Compound; Space group; System; Theory; Result
FeGdMg11O36Si11; Pm; -; HSEsol; formation energy per atom -2.78 eV atom⁻¹
Ga12O17; C2/m; -; HSE; theoretical band-gap energy 3.71 eV
LiCuMgSe2; P3m1; -; r²SCAN; "crystal density 4.66 g cm⁻³; energy relative to the most stable decomposition products 52 meV/atom; cohesion energy 3.46 eV atom⁻¹"
HfLi8Te12Th3; C2; (26-1) surface; r²SCAN; surface energy per unit area 0.34 J m⁻²